Formula & Space group & Theory & Remark & Formation energy per atom [eV atom⁻¹] & experiment \\
\hline
AuCu2Mg & I4/mmm & MACE-MPA-0 (machine-learned potential) & - & -0.23 & - \\
Br4Pb6SeTe3 & P1 & DFT-LDA & doubtful: it includes the strain energy of another functional's geometry & -0.72 & - \\
Cd2STe3Zn2 & Cmm2 & hybrid DFT (HSE06) & - & -0.61 & - \\
AlIn5 & Cmmm & DFT (r2SCAN) & - & 0.09 & - \\
GaHg2LiTe4 & I-42m & DFT (PBEsol) & - & -0.37 & - \\
Bi4Cs3RbSn4 & Cm & SCAN+rVV10 & doubtful: it includes the strain energy of another functional's geometry & -0.35 & - \\
Ac2Bi3Li4Rb2Sb & Cm & DFT (r2SCAN) & - & -0.89 & - \\
Si4Y3Zn2 & C2/m & optB88-vdW & doubtful: it includes the strain energy of another functional's geometry & -0.64 & - \\
K2PtI4 & P4/mmm & MACE-MPA-0+D3(BJ) (machine-learned potential) & - & -1.14 & - \\
Au3GaSn & P21/m & MACE-MPA-0 (machine-learned potential) & - & -0.15 & - \\
N2Zr3 & R-3c & DFT (r2SCAN) & - & -1.62 & - \\
TaGa2Al & I4/mmm & DFT (PBEsol) & - & -0.23 & - \\
BiFrPb & Imm2 & hybrid DFT (HSE06) & - & -0.29 & - \\
Fe3MnNi4 & I4/mmm & DFT (PBEsol) & - & -0.02 & - \\
Cu3Ge2Sr & C2/m & r2SCAN+D3(BJ)-ATM & doubtful: it includes the strain energy of another functional's geometry & -0.29 & - \\
Co4Rh & I4/mmm & DFT (PBEsol) & - & 0.07 & - \\
As2CuFeO6 & R3 & DFT (PBEsol) & - & -1.02 & - \\
Sr4Pd3AuZn4 & Pm & DFT (PBEsol) & - & -0.53 & - \\
Ti2RhC & R-3m & DFT (PBEsol) & - & -0.77 & - \\
O6SrTa2 & P-31m & hybrid DFT (HSE06) & - & -3.11 & - \\
Li2Na2O3SZr & Cm & DFT (PBEsol) & - & -2.11 & - \\
CuNiRu2 & P4/mmm & hybrid DFT (HSE06) & doubtful: it includes the strain energy of another functional's geometry & 0.36 & - \\
Sc4SeTe & Cmcm & DFT (PBEsol) & - & -0.93 & - \\
B4Fe3 & Immm & DFT (r2SCAN) & doubtful: it includes the strain energy of another functional's geometry & -0.14 & - \\
Ag3Cu4 & R-3m & mBEEF & doubtful: it includes the strain energy of another functional's geometry & 0.10 & - \\
AlFeGe & P42/mmc & SevenNet-0 (machine-learned potential) & - & -0.27 & - \\
LaPt4Pd & P6/mmm & r2SCAN-L & - & -0.76 & - \\
AsCd6K3P5Rb3 & P31m & hybrid DFT (HSE06) & - & -0.40 & - \\
CaBe2Ge2-type As2CeNi2 & - & DFT (r2SCAN) & - & -0.88 & - \\
SrPtO3 & Cmcm & MACE-MPA-0 (machine-learned potential) & - & -1.66 & - \\
LaMgSn & P4/nmm & hybrid DFT (HSE06) & doubtful: it includes the strain energy of another functional's geometry & -0.69 & - \\
C6Cr23 & Fm-3m & hybrid DFT (HSE06) & - & 0.78 & formation enthalpy = -328.4 kJ/mol (cubic, 298 K) \\